Simulation summary

crystal	case	theory	remark	In 3d binding energy relative to the average for indium in the defect-free film [eV]
a-In-Ga-O (cation ratio In:Ga = 1:1)	In atom (neighbours O at 2.05, 2.08, 2.16, 2.26 and 2.35 Å; nearest metal In at 3.18 Å; 2.38 Å from the defect) at an O vacancy (charge +2; the missing O was bonded to 2 In and 1 Ga; nearest metals In at 2.3 Å, In at 2.4 Å, Ga at 3.3 Å, In at 3.4 Å and In at 3.6 Å)	r2SCAN ΔSCF	not checked against measurements; a learned potential made the glass; without the cell's charged background, about 0.2 eV higher per unit of positive charge	0.70